DFT results

With DFT-LDA, we obtain for a 4-layer stack of MoS2 in AbA BcB AbA BaB stacking (sites lettered from the bottom, anions in capitals) (remark: not checked against measurements) a mean electrostatic potential at layer 2's atoms minus layer 1's (from the bottom) of -66.1 mV, a mean electrostatic potential at layer 3's atoms minus layer 2's (from the bottom) of 78.2 mV and a mean electrostatic potential at layer 4's atoms minus layer 3's (from the bottom) of -13.6 mV.
Calculations on a 5-layer stack of WSe2 in AbA CaC AbA CaC AcA stacking (bottom-up stacking notation, uppercase anions) with DFT-LDA (remark: not checked against measurements) yield a mean electrostatic potential at layer 2's atoms minus layer 1's (from the bottom) of 75.9 mV, a mean electrostatic potential at layer 3's atoms minus layer 2's (from the bottom) of -60.9 mV, a mean electrostatic potential at layer 4's atoms minus layer 3's (from the bottom) of 61.8 mV and a mean electrostatic potential at layer 5's atoms minus layer 4's (from the bottom) of -12.1 mV.